Computed values

- CdCN2 [R-3m, rhombohedral], Au on the Cd site (AuCd), 1 out of 8: r²SCAN+D3(BJ) calculated largest Eg near the Fermi energy 1.046 eV, calculated energy separation between the highest filled and lowest empty states 0.316 eV
- Ta2WMo2 [Fmm2, orthorhombic]: PBEsol formation energy per atom -0.09 eV atom⁻¹
- Co5Al6 [C2/m, monoclinic], Cd on the Al site (CdAl) (12-fold site), 1 out of 18: HISS mean density of states in a window of roughly ±0.4 eV centred on EF 0.236 states/eV per atom
- Ca2LaN2 (11-20) [R-3m, rhombohedral], thickness t = 5.5 Å: PBEsol E_vac − EF 2.33 eV
- Hf2TaNbC4 [R-3m, rhombohedral], neutral vacancy on the Nb sublattice (VNb), 32-atom simulation cell, with respect to the elemental phases: PBEsol formation enthalpy 7.13 eV
- RuCuZn2 (110) [Fm-3m, cubic], thickness t = 4.2 Å: HSE06 calculated E_gap 0.00 eV
- Pd8In, (110)-oriented film, t_film ≈ 12 Å, surface ∥ parent {100}_cubic, outermost Pd → Cu: PBEsol E_vac − EF 4.42 eV
- SrRh2Zn2 (100) [I4/mmm, tetragonal], thickness t = 6.4 Å: r²SCAN+D3(BJ)-ATM E_vac − EF 3.96 eV